DFT results

When K diffusing by the vacancy mechanism in hexagonal titanium (Ti) (No. 194) (on the Ti sublattice, in a pair with one Ti vacancy) is calculated with DFT-r2SCAN (remark: a structure wasn't relaxed in its final electronic state), the magnetic moment of K (in the lowest state) is 0 μB, the relaxation volume (in the lowest state) is 7.4 Å³ and the shortest K-Ti distance (in the lowest state) is 2.81 Å.